Simulation summary

[r²SCAN] Tb4HfAl15 [R-3m]: EFG Vzz (Hf) = 5.86 ×10²¹ V/m², hafnium electric field gradient (EFG) asymmetry parameter = 0.00, magnitude of the Hf quadrupole coupling constant = 478 MHz, highest Hf NQR frequency = 102 MHz